Calculated properties

compound & space group & case & functional & remark & result \\
\hline
orthorhombic AsGa4PSb2 & #38 & neutral phosphorus self-interstitial (P_i), 32-atom supercell & optPBE-vdW & doubtful: the moment doesn't fit the electron count, so bands are partly filled on this k-mesh & calculated gap between filled and empty levels 0.000 eV \\
hexagonal CuSb3Sr2Zn2 & #194 & magnesium incorporated on the copper sublattice (MgCu), 1 out of 6 & HSE & - & substitution energy 0.7 eV \\